Simulation summary

3C-SiC [F-43m], vacancy on Si's site, charge +2, no free-carrier scattering by PBEsol (partly with r²SCAN force constants) + T-matrix and Boltzmann transport (remark: the same calculation in r2SCAN missed its lab check on dopants that give free carriers; the defect's scattering is probably a little low; may not be converged in the phonon mesh; the change in the bonds probably reaches beyond the atoms calculated; rough, as it's largely extrapolated to long waves; rough, as its electronic state depends on the k-points; a lower structure may have been missed; this charge state may not be the stable one; sensitive to a small gap between the defect's levels) → lattice thermal conductivity at 300 K (1e21 defects/cm³) 55.2 W/(m K)